formula  system  functional  remark  result
the reaction cyclo[CH2CH2CH2CH2CH2]* → cyclo[CH2CH2CH2CH2CH]* + H* on Mo(111)  -  harmonic transition-state theory on r2SCAN+rVV10//rev-vdW-DF2  the same calculation in rev-vdW-DF2 missed its lab check on barriers  log10 of the forward rate constant in s⁻¹ (200 °C) 9.5; log10 of the forward rate constant in s⁻¹ (300 °C) 9.8; log10 of the forward rate constant in s⁻¹ (400 °C) 10.1; log10 of the backward rate constant in s⁻¹ (300 °C, per site at unit coverages) 5.3; log10 of the reaction probability per collision from the gas (300 °C) -0.4
the reaction SiH2N(CH3)2* → N(CH3)2* + SiH2* on Si-terminated CoSi2(111)  -  harmonic transition-state theory on RPBE//rev-vdW-DF2  -  log10 of the forward rate constant in s⁻¹ (200 °C) 5.7; log10 of the forward rate constant in s⁻¹ (300 °C) 7.0; log10 of the forward rate constant in s⁻¹ (400 °C) 8.0; log10 of the backward rate constant in s⁻¹ (300 °C, per site at unit coverages) 9.6
dissociation of adsorbed SiH$_3$CH$_3$ into adsorbed SiH$_2$CH$_3$ and H on F-covered, Si-terminated tetragonal MoSi$_2$(112) (14.5 F nm⁻²)  1.24 nm² cell  harmonic transition-state theory on rev-vdW-DF2  this method missed its lab check on clean surfaces' barriers; the surface itself rearranges; the layer has a lower arrangement that the search missed; the layer rearranges into a higher form than its reference, and a lower one may exist; may include a further rebuilding of the surface  log10 of the forward rate constant in s⁻¹ (200 °C) 2.7; log10 of the forward rate constant in s⁻¹ (300 °C) 4.1; log10 of the forward rate constant in s⁻¹ (400 °C) 5.2; log10 of the backward rate constant in s⁻¹ (300 °C, per site at unit coverages) 6.5
the reaction TiH(CH3)Cl2* + H* → Ti(CH3)Cl2* + H2* on Al-terminated Al3Ti(110)  -  harmonic transition-state theory on RPBE//rev-vdW-DF2  the saddle is only one stage's, and another may be higher; DFT didn't follow the whole path  log10 of the forward rate constant in s⁻¹ (200 °C, per site at unit coverages) 4.7; log10 of the forward rate constant in s⁻¹ (300 °C, per site at unit coverages) 6.3; log10 of the forward rate constant in s⁻¹ (400 °C, per site at unit coverages) 7.3; log10 of the backward rate constant in s⁻¹ (300 °C, per site at unit coverages) 5.5
the reaction Rh(acac)(cod)* → Rh(cyclo[CH2CH2CHCHCH2CHCHCH])(acac)* + H* on Rh(111) precovered with 2.5 CH3 per nm²  1.57 nm² cell, acac: acetylacetonate, cod: 1,5-cyclooctadiene  harmonic transition-state theory on optB88-vdW//rev-vdW-DF2  the same calculation in rev-vdW-DF2 missed its lab check on clean surfaces' barriers; the layer rearranges into a higher form than its reference, and a lower one may exist; the search may have missed a lower arrangement of the layer; may be too fast, as any rise to the separated fragments isn't counted  log10 of the forward rate constant in s⁻¹ (200 °C) 3.3; log10 of the forward rate constant in s⁻¹ (300 °C) 4.9; log10 of the forward rate constant in s⁻¹ (400 °C) 6.1
reaction Ru(dmbd)(CO)3* → Ru(CO)3* + dmbd* on Ru(0001) precovered with 10.1 H per nm²  1.59 nm² cell, dmbd: 2,3-dimethylbutadiene  harmonic transition-state theory on optB88-vdW//rev-vdW-DF2  the same calculation in rev-vdW-DF2 missed its lab check on clean surfaces' barriers; the search may have missed a lower arrangement of the layer; a lower path may have been missed; only an estimate, as no saddle converged; may be too fast, as any rise to the separated fragments isn't counted  log10 of the forward rate constant in s⁻¹ (200 °C) 6.0; log10 of the forward rate constant in s⁻¹ (300 °C) 7.5; log10 of the forward rate constant in s⁻¹ (400 °C) 8.6; log10 of the reaction probability per collision from the gas (300 °C, if the layer doesn't block it) 0.0
AlH(CH$_2$CHCH$_2$)* → Al(CH$_2$CHCH$_2$)* + H* on Al/Ir-terminated IrAl(110)  -  harmonic transition-state theory on r2SCAN+rVV10//rev-vdW-DF2  the same calculation in rev-vdW-DF2 missed its lab check on barriers  log10 of the forward rate constant in s⁻¹ (200 °C) 11.5; log10 of the forward rate constant in s⁻¹ (300 °C) 11.8; log10 of the forward rate constant in s⁻¹ (400 °C) 12.0; log10 of the backward rate constant in s⁻¹ (300 °C, per site at unit coverages) 10.2
the reaction Ni(Me-amd)2* + H* → Ni(Me-amd)* + HMe-amd* on Si-terminated NiSi2(111)  HMe-amd: N,N'-dimethylacetamidine, Me-amd: N,N'-dimethylacetamidinate  harmonic transition-state theory on r2SCAN+rVV10//rev-vdW-DF2  the same calculation in rev-vdW-DF2 missed its lab check on barriers; the saddle is only one stage's, and another may be higher; DFT didn't follow the whole path  log10 of the forward rate constant in s⁻¹ (200 °C, per site at unit coverages) -1.9; log10 of the forward rate constant in s⁻¹ (300 °C, per site at unit coverages) 0.7; log10 of the forward rate constant in s⁻¹ (400 °C, per site at unit coverages) 2.5; log10 of the backward rate constant in s⁻¹ (300 °C, per site at unit coverages) -4.4
bond scission of adsorbed SiHF$_2$ that gives SiHF* and F* on tungsten (110)  -  harmonic transition-state theory on optB88-vdW//rev-vdW-DF2  the same calculation in rev-vdW-DF2 missed its lab check on barriers  log10 of the forward rate constant in s⁻¹ (200 °C) 9.5; log10 of the forward rate constant in s⁻¹ (300 °C) 10.1; log10 of the forward rate constant in s⁻¹ (400 °C) 10.5; log10 of the backward rate constant in s⁻¹ (300 °C, per site at unit coverages) 8.7
Ti(NH)F* → Ti(NH)* + F* on N/Ti-terminated TiN(100)  -  harmonic transition-state theory on r2SCAN+rVV10//rev-vdW-DF2  the same calculation in rev-vdW-DF2 missed its lab check on barriers  log10 of the forward rate constant in s⁻¹ (200 °C) -10.2; log10 of the forward rate constant in s⁻¹ (300 °C) -6.1; log10 of the forward rate constant in s⁻¹ (400 °C) -3.3; log10 of the backward rate constant in s⁻¹ (300 °C, per site at unit coverages) 6.3
splitting of adsorbed SiH$_3$N(C(CH$_3$)(NCH$_3$))(CH$_3$) into surface-bound SiH$_3$ and N,N'-dimethylacetamidinate fragments on the CsCl-type RuSi(110) face terminated by both ruthenium and silicon  Me-amd: N,N'-dimethylacetamidinate  harmonic transition-state theory on optB88-vdW//rev-vdW-DF2  the same calculation in rev-vdW-DF2 missed its lab check on barriers; it probably has a faster way to split  log10 of the forward rate constant in s⁻¹ (200 °C) 4.7; log10 of the forward rate constant in s⁻¹ (300 °C) 6.1; log10 of the forward rate constant in s⁻¹ (400 °C) 7.0; log10 of the backward rate constant in s⁻¹ (300 °C, per site at unit coverages) 4.9; log10 of the reaction probability per collision from the gas (300 °C) 0.0
Mo(HN(CH$_3$)$_2$)(NH)* → Mo(NH)* + HN(CH$_3$)$_2$* on the Mo/N-terminated β-Mo$_2$N(001) surface  -  harmonic transition-state theory on r2SCAN+rVV10//rev-vdW-DF2  the same calculation in rev-vdW-DF2 missed its lab check on barriers  log10 of the forward rate constant in s⁻¹ (200 °C) 0.8; log10 of the forward rate constant in s⁻¹ (300 °C) 2.9; log10 of the forward rate constant in s⁻¹ (400 °C) 4.4